DFT results

Crystal  Space group  Theory  Result
SrMnGe2S6  C2/c  r2SCAN+rVV10  size of the Mn NMR quadrupolar coupling C<sub>Q</sub> 65.4 MHz; highest pure quadrupole resonance frequency of manganese 19.6 MHz; principal EFG component V<sub>zz</sub> at the Ge site 3.49 ×10²¹ V/m²; η<sub>Q</sub>(Ge) 0.80; size of the Ge NMR quadrupolar coupling C<sub>Q</sub> 16.5 MHz; highest pure quadrupole resonance frequency of germanium 2.61 MHz
hexagonal Ca<sub>2</sub>NiAl<sub>3</sub>  P6<sub>3</sub>/mmc  r2SCAN  L* (CIELAB colour) 79; CIE a* 1; yellowness (b*) -4; C* value in CIELAB color space 4